WMo<sub>3</sub>S<sub>8</sub> (P-6m2, no. 187) by r2SCAN+rVV10 → nearest-neighbour bond length d(Mo–S) 2.40 Å, nearest-neighbour bond length d(W–S) 2.41 Å
Sr<sub>3</sub>Cu (Cmcm, no. 63) by r2SCAN+rVV10 → bulk layer spacing d 7.06 Å, shortest interatomic distance between layers 4.34 Å
Ge4Te3Se (R3m), F on Se's site by r2SCAN+rVV10 with HSE06 band edges → N<sub>unpaired</sub> (q = 0) 1, N<sub>unpaired</sub> (q = -1) 0.00, N<sub>unpaired</sub> (q = -3) 0.00
Ni<sub>0.5</sub>Mn<sub>0.5</sub>O (Fm-3m, no. 225), random substitutional alloy by DFT-HSE06 → calculated E<sub>g</sub> 3.02 eV
FeCo<sub>3</sub>Ga<sub>2</sub> (001) surface (P4/mmm, no. 123), outermost layer a half-occupied layer of Co, subsurface Ga, Co and Fe by DFT-r2SCAN → surface energy γ 2.22 J/m^2
LaAlO<sub>3</sub> (Cmcm, no. 63), Mg incorporated on the La sublattice, site 8e at 0.33 0 0 by r2SCAN with HSE06 band edges → N<sub>unpaired</sub> (q = +2) 1, N<sub>unpaired</sub> (q = +1) 0.00, N<sub>unpaired</sub> (q = 0) 1, N<sub>unpaired</sub> (q = -1) 0.00
Na2PtSe2 (Cmc21), interstitial Pt by r2SCAN with HSE06 band edges (remark: further charges may be stable) → (+2/+1) defect level above the top of the valence band 0.08 eV, (+2/+1) defect level below the bottom of the conduction band 1.75 eV, (+1/0) defect level above the top of the valence band 0.58 eV, (+1/0) defect level below the bottom of the conduction band 1.25 eV
β-Ga2O3 (C2/m), Cl on O's site next to In on Ga's site by DFT-r2SCAN → ΔE relative to the closest pair (lowest found, q = +1, d = 3.53 Å) -0.20 eV, ΔE relative to the closest pair (lowest found, q = +1, d = 3.65 Å) -0.23 eV, ΔE relative to the closest pair (lowest found, q = +1, d = 4.4 Å) 0.00 eV
Ba<sub>3</sub>CaSb<sub>2</sub>O<sub>9</sub> (001) surface (C2/c, no. 15), outermost layer a half-occupied layer of BaO, subsurface O and Sb by DFT-r2SCAN → occupied surface-state level above the bulk VBM 0.81 eV, offset of the empty surface band minimum below the bulk CBM 0.54 eV, mean in-plane tensile surface stress 0.0 N/m
CaNiIn4 (Cmcm), (010) surface, ending in In over Ca by DFT-r2SCAN → electron work function 3.93 eV
Mg<sub>4</sub>CdS<sub>5</sub> (I-4m2, no. 119), N incorporated on the S sublattice, site 4f at 0 0.5 0.65 by r2SCAN with HSE06 band edges (remark: further charges may be stable) → N<sub>unpaired</sub> (q = +3) 0.00, N<sub>unpaired</sub> (q = +2) 1, N<sub>unpaired</sub> (q = 0) 1, N<sub>unpaired</sub> (q = -1) 0.00
GaAl2As3 (Cc), Si on Al's site, site 4a at 0.0 0.25 0.5, in the growth that favours it most by r2SCAN with HSE06 band edges (remark: further charges may be stable) → E<sub>f</sub>(q = +1, E<sub>F</sub> = E<sub>VBM</sub>) -0.62 eV, E<sub>f</sub>(q = -1, E<sub>F</sub> = E<sub>VBM</sub>) 3.44 eV
ZnO, interstitial N by r2SCAN with HSE06 band edges (remark: further charges may be stable) → N<sub>unpaired</sub> (q = +3) 0.00, N<sub>unpaired</sub> (q = +1) 2, N<sub>unpaired</sub> (q = 0) 1
RbCaBr3 (Pnma), (010) surface, ending in half a plane of RbBr over Br by r2SCAN+rVV10 → change in distance of the outermost Rb atoms from the slab midplane on relaxation -0.23 Å, change in distance of the outermost Br atoms from the slab midplane on relaxation 0.09 Å
KCrP<sub>2</sub>S<sub>7</sub> (10-1) surface (C2, no. 5), outermost layer S, subsurface S, P, S, KCrS<sub>3</sub>, S and P by DFT-r2SCAN → change in distance of the outermost S atoms from the slab midplane on relaxation 0.64 Å
AlTaO<sub>4</sub> (I4<sub>1</sub>md, no. 109), Ta self-interstitial by DD-RSH-CAM → (+5/+4) defect level above the top of the valence band 3.99 eV, (+5/+4) defect level below the bottom of the conduction band 1.57 eV, (+2/+1) defect level above the top of the valence band 4.39 eV, (+2/+1) defect level below the bottom of the conduction band 1.17 eV, (+1/0) defect level above the top of the valence band 4.74 eV, (+1/0) defect level below the bottom of the conduction band 0.82 eV
θ-Al<sub>2</sub>O<sub>3</sub>, interstitial Cl (Cl<sub>i</sub>) diffusion, singly negative by RPA+ on r2SCAN's orbitals (remark: this method missed its lab check) → migration barrier along [0 1 0] 0.38 eV
Sc2W3O12 (Pbcn), (010) surface, ending in 4 O over W and 2 W, from the bulk band edges by DFT-HSE06 → electron affinity χ 5.20 eV
KTaP<sub>2</sub>O<sub>6</sub>(P<sub>2</sub>O<sub>7</sub>) (P2<sub>1</sub>2<sub>1</sub>2<sub>1</sub>, no. 19), neutral K monovacancy, K-rich by DFT-r2SCAN → E<sub>form</sub> 7.37 eV
Fe2NiSi (F-43m), (110) surface, ending in Fe2NiSi over Fe2NiSi by DFT-r2SCAN → electron work function 4.81 eV
Ta2O3(TeO3)2 (P21/c), W on Ta's site, site 4e at 0.37 0.0 0.6 by DD-RSH-CAM → (+1/0) defect level above the top of the valence band 3.93 eV, (+1/0) defect level below the bottom of the conduction band 1.92 eV
Tl2Sn2S3 (C2/c), (20-1) surface, ending in TlSnS over S by r2SCAN+rVV10 → mean in-plane tensile surface stress 0.3 N/m
KCrV<sub>2</sub>O<sub>7</sub> (11-2) surface (P2/c, no. 13), outermost layer a half-occupied layer of O, subsurface a half-occupied layer of O and O, from the bulk band edges by r2SCAN+U → electron affinity χ 4.96 eV
monoclinic Cu<sub>6</sub>Sn<sub>5</sub> (102) surface, outermost layer Sn, subsurface Cu<sub>6</sub>Sn<sub>3</sub> by DFT-r2SCAN → surface energy γ 0.81 J/m^2
Y<sub>3.833</sub>Sc<sub>2.167</sub>WO<sub>12</sub> (R-3, no. 148), random substitutional alloy by DFT-r2SCAN → ΔH<sub>f</sub> -3.59 eV/atom
MoN<sub>2</sub> (P6<sub>3</sub>/mmc, no. 194), Si incorporated on the N sublattice by DD-RSH-CAM → (0/-1) defect level above the top of the valence band 0.03 eV, (0/-1) defect level below the bottom of the conduction band 1.44 eV
BaSe<sub>2</sub> (C2/c, no. 15) by r2SCAN+rVV10 with HSE06 band edges → p-type Fermi-level pinning energy relative to the valence band maximum -0.31 eV, n-type Fermi-level limit below the conduction band edge 0.15 eV
DyMoO<sub>4</sub>Cl (C2/m, no. 12), O monovacancy, site 4i at 0.46 0 0.2 by r2SCAN with HSE06 band edges (remark: further charges may be stable) → N<sub>unpaired</sub> (q = +2) 0.00, N<sub>unpaired</sub> (q = +1) 1, N<sub>unpaired</sub> (q = 0) 0.00
Ag3BiS3 (P21/c) by DFT-r2SCAN → atomic volume 22.4 Å^3/atom
Zr<sub>2</sub>WO<sub>4</sub>(PO<sub>4</sub>)<sub>2</sub> (100) surface (Pbcn, no. 60), outermost layer O, subsurface O, O and P by DFT-r2SCAN → surface energy γ 0.82 J/m^2
RbNaZn<sub>2</sub>P<sub>2</sub> (P-3m1, no. 164), Na on the Zn site by r2SCAN with HSE06 band edges (remark: further charges may be stable) → (0/-1) defect level above the top of the valence band 0.68 eV, (0/-1) defect level below the bottom of the conduction band 0.93 eV
YSc3O6 (P21/m), O vacancy, site 2e at 0.47 0.25 0.1 by DD-RSH-CAM (remark: further charges may be stable) → (+2/+1) defect level above the top of the valence band 4.19 eV, (+2/+1) defect level below the bottom of the conduction band 1.23 eV, (+1/0) defect level above the top of the valence band 4.74 eV, (+1/0) defect level below the bottom of the conduction band 0.68 eV